First-principles data

With optB88-vdW//rev-vdW-DF2, we obtain for SiH₂I₂ on δ-Ni₂Si(100) in the b < a < c setting, Ni-terminated, precovered with I (5.7 nm⁻²) (in-plane cell area 1.05 nm²) (remark: the same calculation in rev-vdW-DF2 missed its lab check on clean surfaces; an adsorbed state may be short-lived; an adsorbate has partly split; it may split as it lands) a change in adsorption energy relative to the clean surface (positive = weaker binding) of 1.46 eV.
With RPBE//rev-vdW-DF2, we obtain for Ru(CH3)Cp(CO)2 adsorbed on Ru(0001) precovered with 10.1 O per nm² (in-plane cell area 1.59 nm²) (remark: the same calculation in rev-vdW-DF2 missed its lab check on clean surfaces; it may split as it lands) a change in adsorption energy relative to the clean surface (positive = weaker binding) of 1.88 eV.